Computed values

Calculations on InGa5AlSb7 in R3m with r²SCAN yield a lattice constant a of 4.386 Å, a unit-cell parameter c of 75.17 Å, a volumetric mass density of 5.342 g/cm3 and an average nearest-neighbour interatomic distance of 2.667 Å.
With optB86b-vdW, we obtain for Sn4Te3Se in No. 5 a computed band gap of 0.00 eV.
Calculations on pyrochlore Lu2V2O7 in Fd-3m (at 6 GPa) with r²SCAN-L yield a magnetic moment per atom of 0.18 μ_B/atom. As measured, Lu2V2O7 (pyrochlore, Fd-3m) at ambient pressure has a saturation moment per atom of 0.169 μB (4.2 K).
With PBEsol+DMFT, we obtain for Nb5In in P-62m a largest local d moment surviving at long times in the paramagnet of 0.146 Bohr magnetons, a largest instantaneous d-shell moment m_inst of 1.765 Bohr magnetons and an effective mass enhancement of 1.131.